Calculated properties

HSE06 predicts that Ta2Rh (space group I4/mcm, No. 140) (cell parameters taken from Ta2Co) has a computed energy gap of 0.00 eV. vdW-DF3-opt1 predicts that Al4Te4BrClI2 (space group P1, No. 1) has a computed energy gap of 1.73 eV. r2SCAN+D3(BJ)-ATM predicts that Y2ScInO (space group P4/mmm, No. 123) has a computed energy gap of 0.00 eV. r2SCAN0 gives InGa3As4 (space group Amm2, No. 38) a computed energy gap of 1.77 eV. When In0.25Ga0.75As (alloy, F-43m) is measured, the band gap is 1.18 eV (film, strained on GaAs, optical measurement). TASK predicts that rhombohedral MoS2 has a computed energy gap of 1.28 eV. HSE06+D3 gives AlInO2Cl2 (space group Pmm2) a computed energy gap of 4.91 eV. HSE06 predicts that In2AlGaSe4 (space group P1, No. 1) has a computed energy gap of 1.22 eV. HSE06 predicts that SrSn4SeS4 (space group Imm2) has a computed energy gap of 0.51 eV. vdW-DF-C09 predicts that ZrSnPtSe6 (space group Cm, No. 8) has a computed energy gap of 0.44 eV. DD-RSH-CAM gives KMg4Sb3 (space group R-3m, No. 166) a computed energy gap of 1.28 eV. HSE06 predicts that AlB2-type MnB2 (+2.25% [0001]/[11-20] shear strain) has a computed energy gap of 0.00 eV. In experiments on unstrained MnB2 (P6/mmm), the band gap is 0 eV (a metal, no gap). vdW-DF-cx predicts that Ca2Rh3Ni (space group R-3m, No. 166) has a computed energy gap of 0.00 eV. BEEF-vdW gives RuRh3 (space group P-6m2, No. 187) a computed energy gap of 0.00 eV. mBJ predicts that ZnSiN2 (space group R-3m, No. 166) (ε_[11-20] = +0.5%, uniaxial) has a computed energy gap of 3.60 eV. TPSSh gives InBN2 (space group P-4m2, No. 115) (biaxially strained by -0.75% in the (110) plane) a computed energy gap of 1.49 eV. WC predicts that Si-III (biaxially strained by -3% in the (001) plane) has a computed energy gap of 0.00 eV. When unstrained Si (BC8, Ia-3) is measured, the band gap is 0.03 eV (direct). LDA gives Cs2MoOF5 (space group I4mm, No. 107) (biaxially strained by -3.6% in the (001) plane) a computed energy gap of 0.82 eV. PBEsol predicts that ZrNbO4F (space group P2221, No. 17) has a computed energy gap of 3.11 eV. SCAN+rVV10 gives ScAl2N3 (space group Imm2, No. 44) a computed energy gap of 2.91 eV. HSE06 predicts that SnO2 (space group I4/m) (on the lattice of PbO2) has a computed energy gap of 2.43 eV. As measured, unstrained SnO2 (phase not stated) has a band gap of 3.6 eV (macroscopic bulk). PBEsol0 predicts that LaInO3 (space group P63/mmc, No. 194) has a computed energy gap of 4.20 eV. MS-PBEl predicts that Ti6N (space group P-31m, No. 162) has a computed energy gap of 0.00 eV. HSE06 gives Sc4Ga2CN (space group P-3m1) a computed energy gap of 0.00 eV. HSE06 gives Mg2TiO4 (space group Imma, No. 74) a computed energy gap of 5.23 eV.